{"formula": "CaRhIn", "sg": "No. 62", "case": "(100) facet, terminated by Ca over In", "xc": "r²SCAN", "tensile surface stress τ averaged over in-plane directions [N/m]": 1.5}